Simulation summary

When Pnma LaScO3(100) on P-4m2 AlInP2(112) [zincblende (110)] is calculated with r²SCAN+rVV10, the W_sep is 1.64 J m-2, the minimum interfacial distance is 1.79 Å and the interfacial dipole shift is -1.39 eV.
We ran r²SCAN+rVV10 on tetragonal palladium(II) selenide (001) on orthorhombic Sr3As4(110) and found that its W_sep is 1.44 J m-2, its minimum interfacial distance is 2.38 Å and its interfacial dipole shift is 1.82 eV.
We ran r²SCAN+rVV10 on aluminum(001) on top of tungsten trioxide (010) (remark: this method failed its lab check) and found that its W_sep is 1.56 J m-2, its work of adhesion (lesser of the work of separation and twice the metal surface energy) is 1.56 J m-2 and its contact angle is 72 °.
We ran r²SCAN+rVV10 on tetragonal silver indium selenide (110) on tetragonal InGaAs2(100) [zincblende (110)] and found that its W_sep is 1.15 J m-2, its minimum distance across the interface is 2.45 Å and its potential step due to the interface dipole is 0.14 eV.
We ran r²SCAN+rVV10 on P63/mmc CrSb(0001) on Fm-3m Ni(111) and found that its W_sep is 2.69 J m-2, its minimum interfacial distance is 2.41 Å and its work function of CrSb minus that of Ni is -1.66 eV.
We ran r²SCAN+rVV10 on orthorhombic yttrium fluoride (010) on cubic beryllium selenide (110) and found that its W_sep is 0.54 J m-2, its minimum interfacial distance is 1.55 Å and its interfacial dipole shift is -1.41 eV.
When B2 TiRe(110) on cubic magnesium sulfide (100) is calculated with r²SCAN+rVV10 (remark: this method failed a lab check: work of separation), the W_sep is 1.47 J m-2.
We ran r²SCAN+rVV10 on rhombohedral Sb2TeSe2(0001) on monoclinic HZO(001) [ferroelectric hafnia (100)] and found that its W_sep is 0.33 J m-2, its minimum interfacial distance is 3.22 Å and its interfacial dipole shift is -0.40 eV.
We ran r²SCAN+rVV10 on hexagonal molybdenum diselenide (0001) on cubic indium phosphide (110) and found that its W_sep is 0.27 J m-2, its minimum interfacial distance is 3.33 Å and its interfacial dipole shift is -0.05 eV.
When cubic MgPd(110) on tin selenide (010) (Cmcm) is calculated with r²SCAN+rVV10 (remark: this method failed a lab check: work of separation), the W_sep is 0.99 J m-2.
When P-3m1 Zr5Te6(10-11) on R-3m Ti8C5(01-12) is calculated with r²SCAN+rVV10, the W_sep is 1.63 J m-2, the minimum interfacial distance is 2.31 Å and the work function of Zr5Te6 minus that of Ti8C5 is 0.40 eV.
When orthorhombic silver thiophosphate (100) on cubic boron phosphide (110) is calculated with r²SCAN+rVV10, the W_sep is 1.03 J m-2, the minimum interfacial distance is 1.94 Å and the interfacial dipole shift is -0.72 eV.
When tetragonal Ag2BaGeS4(110) on rhombohedral RbSmSe2(11-20) is calculated with r²SCAN+rVV10, the W_sep is 1.06 J m-2, the minimum interfacial distance is 2.51 Å and the interfacial dipole shift is 0.51 eV.
We ran r²SCAN+rVV10 on orthorhombic lanthanum chromite (100) on cubic rubidium auride (110) and found that its W_sep is 1.03 J m-2, its minimum interfacial distance is 2.78 Å and its interfacial dipole shift is 1.43 eV.
When rhombohedral LiPb(11-20) on tetragonal MnIr(110) is calculated with r²SCAN+rVV10, the W_sep is 2.58 J m-2, the minimum interfacial distance is 2.67 Å and the work function of LiPb minus that of MnIr is -1.03 eV.
When the LiAlP2S6 bilayer is calculated with r²SCAN+rVV10 (remark: this method failed a lab check: work of separation), the work of separation W_sep is 0.215 J m-2.
When monoclinic bismuth disulfide (110) on rhombohedral molybdenum disulfide (0001) is calculated with r²SCAN+rVV10, the W_sep is 0.31 J m-2, the minimum interfacial distance is 3.21 Å and the interfacial dipole shift is -0.08 eV.
When Pna21 MgSiN2(100) on Pmn21 Cu2CdGeS4(110) is calculated with r²SCAN+rVV10, the W_sep is 0.91 J m-2, the minimum interfacial distance is 1.98 Å and the interfacial dipole shift is -0.73 eV.
We ran r²SCAN+rVV10 on tetragonal BST50(110) [perovskite (100)] on cubic cadmium sulfide (110) and found that its W_sep is 0.74 J m-2, its minimum interfacial distance is 2.37 Å and its interfacial dipole shift is -0.81 eV.
When δ-NbN(100) on hexagonal Ti2InN(0001) is calculated with r²SCAN+rVV10, the W_sep is 3.54 J m-2, the minimum interfacial distance is 2.06 Å and the work function of NbN minus that of Ti2InN is -1.68 eV.
When P4/mmm SrNb4O6(001) on Pm-3m Ti3InN(100) is calculated with r²SCAN+rVV10, the W_sep is 3.37 J m-2, the minimum interfacial distance is 2.00 Å and the work function of SrNb4O6 minus that of Ti3InN is -0.60 eV.
We ran r²SCAN+rVV10 on orthorhombic Bi2TeO6(010) on tetragonal Sr3Ti2O7(001) and found that its W_sep is 1.62 J m-2, its minimum interfacial distance is 2.18 Å and its interfacial dipole shift is 3.21 eV.
We ran r²SCAN+rVV10 on tetragonal Ta2Se(001) on monoclinic indium germanate (010) (remark: this method failed a lab check: work of separation) and found that its W_sep is 0.56 J m-2.
When P63/mmc C(0001) on R-3m NiBr2(0001) is calculated with r²SCAN+rVV10 (remark: this method failed a lab check: work of separation), the W_sep is 0.31 J m-2.
We ran r²SCAN+rVV10 on cubic YPd3(100) on hexagonal NbAu2(11-20) and found that its W_sep is 3.42 J m-2, its minimum interfacial distance is 2.58 Å and its work function of YPd3 minus that of NbAu2 is -0.29 eV.
We ran r²SCAN+rVV10 on orthorhombic copper germanium telluride (010) on bcc tantalum(100) and found that its W_sep is 3.04 J m-2, its minimum interfacial distance is 2.57 Å and its work function of Cu2GeTe3 minus that of Ta is 0.65 eV.
When trigonal hafnium ditelluride (0001) on orthorhombic strontium zinc oxide (001) is calculated with r²SCAN+rVV10 (remark: this method failed a lab check: work of separation), the W_sep is 0.50 J m-2.
When P63/mmc V2AlC(0001) on P63/mmc SrIn2P2(0001) is calculated with r²SCAN+rVV10 (remark: this method failed a lab check: work of separation), the W_sep is 2.83 J m-2.
When tetragonal Hf3Ge2(100) on tetragonal tin dioxide (100) is calculated with r²SCAN+rVV10 (remark: this method failed a lab check: work of separation), the W_sep is 3.79 J m-2.
When rhombohedral yttrium oxyfluoride (0001) on tetragonal tellurium dioxide (110) is calculated with r²SCAN+rVV10, the W_sep is 0.43 J m-2, the minimum interfacial distance is 2.29 Å and the interfacial dipole shift is 0.79 eV.
When L12 VIr3(110) on hexagonal Pt2B(0001) is calculated with r²SCAN+rVV10, the W_sep is 4.19 J m-2, the minimum interfacial distance is 2.54 Å and the work function of VIr3 minus that of Pt2B is -0.60 eV.
We ran r²SCAN+rVV10 on bcc tungsten(100) on rock-salt terbium nitride (100) (remark: this method failed a lab check: work of separation) and found that its W_sep is 2.65 J m-2.